First-principles data

Ge3Si2 (R-3m), +4.5% biaxial strain in the (0001) plane by r2SCAN (remark: without LO-TO splitting) → ω_max(Γ) 426 cm⁻¹
Sr2Zn4InGaGe2 (Amm2) by PBEsol (remark: without LO-TO splitting) → ω_max(Γ) 230 cm⁻¹
trigonal AgAlSe2 (P3m1, #156), +1.5% uniaxial strain along [1-100] by HSE06 → average lateral strain -0.404 %
rhombohedral ordered Si0.5Ge0.25Sn0.25 (R3m, #160) by PBEsol → density of states N(E) averaged over approximately E_F ± 0.2 eV 0.082 states/eV per atom
trigonal Ti2PtS2Se4 (P3m1, #156), on the lattice of Sn2PtS2Se4 by rVV10 → average nearest-neighbor distance 2.580 Å, mean Ti-site bond distance (CN = 6) 2.622 Å
monoclinic ordered Cd0.5Hg0.5S0.5Te0.5 (Cm, #8), +3.6% shear strain between [010] and [001] by Stillinger-Weber (force field) (remark: without LO-TO splitting) → ω_max(Γ) 344 cm⁻¹
trigonal Hf2TiS2Se4 (P3m1, #156), -3% biaxial strain in the (0001) plane by rVV10 → density of states N(E) averaged over approximately E_F ± 0.2 eV 0.191 states/eV per atom, E_strained − E_unstrained 19.08 meV per atom, mean in-plane stress (negative in compression) -4.461 GPa
tetragonal CaBe2PAs (I4mm, #107), on the lattice of SrBe2PAs by HSE06 → calculated minimum direct energy gap 1.496 eV
rhombohedral Au2In3Ag (R3m, #160) by mBEEF (remark: doubtful: it includes the strain energy of another functional's geometry) → formation energy from the elements -0.30 eV/atom
rhombohedral B7NAs6 (R3, #146) by r2SCAN → electron effective mass m* 0.30 m_e
orthorhombic ordered Ba0.5Sr0.5CaGe (Pmn2_1, #31) by PBEsol → formation energy from the elements -0.63 eV/atom
tetragonal FeNi3Al4 (P4/mmm, #123), -1.2% biaxial strain in the (100) plane by r2SCAN (remark: without LO-TO splitting) → ω_max(Γ) 400 cm⁻¹
orthorhombic Sc3Sb2Se (Immm, #71), -2.4% uniaxial strain along [100] by PET-OMAD-S (machine-learned potential) (remark: without LO-TO splitting) → ω_max(Γ) 252 cm⁻¹
orthorhombic ordered AlP0.5As0.5 (Pmc2_1, #26), +0.5% uniaxial strain along [100] by mBEEF → V/N 21.6 Å^3/atom
monoclinic ordered Ga0.5Al0.25In0.25P (Cm, #8) by PBEsol (remark: doubtful) → one-third of the trace of the high-frequency dielectric tensor 12.52, mean long-wavelength refractive index 3.539
CsNaPH (P3m1) by MACE-MPA-0 (machine-learned potential) → VRH shear modulus G 10.13 GPa, Young's modulus (Voigt–Reuss–Hill average) 25.02 GPa, single-crystal elastic constant C11 41.66 GPa, single-crystal elastic constant C12 13.74 GPa, single-crystal elastic constant C13 7.80 GPa, single-crystal elastic constant C33 16.47 GPa